First-principles data

Crystal & Functional & Remark & Ta-N distance in the transition state (breaking bond) [Å] & N-H distance in the transition state (forming bond) [Å] & Magnitude of the transition state's imaginary frequency (rigid slab) [cm-1] & Net Bader charge on the adsorbate in the transition state [e] & Zero-point correction to the forward barrier [eV] \\
\hline
the reaction Ta(N(CH3)2)(NH)* + H* → Ta(NH)* + HN(CH3)2* on N-terminated ε-TaN(10-11) & rev-vdW-DF2 & the saddle is only one stage's, and another may be higher; DFT didn't follow the whole path & 2.29 & 1.22 & 534 & -0.28 & -0.02 \\